[HSE06] wurtzite GaN [P63mc], Li on Ga's site next to S on N's site, charge +1, spin 1, about Cs symmetry, nucleus: Ga with 4 N at 1.93 to 1.94 Å, 1.94 Å from the atom with the most spin, mean of 4 alike (remark: the isotropic part lacks core polarization): gallium-69 contact hyperfine constant = -51.0 MHz, dipolar hyperfine coupling T(⁶⁹Ga) (A∥ = A_iso + 2T) = 0.50 MHz